DFT results

1. Ge_3≡Ge• with added F near the interface of nitrided GeO₂ on Ge(001), 0.9 Å into the Ge from interface 2: hybrid DFT (HSE06) (remark: one site in one model; one charge is only metastable; a lower structure may be missing; the defect moves or rebonds away from this site; this method missed its lab check) energy of the 0/-1 charge transition level above the valence-band maximum of germanium 2.84 eV